| Crystal | Space group | Case | Method | Remark | Isotropic hyperfine coupling constant of ¹⁷⁷Hf [MHz] | Axial part (A∥ − A_iso)/2 of the ¹⁷⁷Hf hyperfine tensor [MHz] |
|---|---|---|---|---|---|---|
| monoclinic HfO2 | P21/c | W on Hf's site next to Zr on Hf's site, charge +1, spin 1/2, about C1 symmetry, nucleus: Hf with 7 O at 2.03 to 2.24 Å, 3.3 Å from the atom with the most spin | PBEsol on HSE06 geometries | hardly checked against measurements for such a metal; the isotropic part lacks core polarization | 11.0 | 0.54 |